Simulation summary

## monoclinic potassium silver tin selenide (K2Ag2SnSe4) (space group P2/c)
r2SCAN+rVV10 results
formation energy: -0.7 eV per atom

## Sr2Pt4Si (space group I-4)
r²SCAN results
formation energy: -0.8 eV per atom

## orthorhombic gold scandium fluoride (AuScF4) (space group Imma)
r²SCAN results
formation energy: -3.0 eV per atom

## cubic SeBr3Cl (space group I-43m)
r2SCAN+D4 results
formation energy: -0.2 eV per atom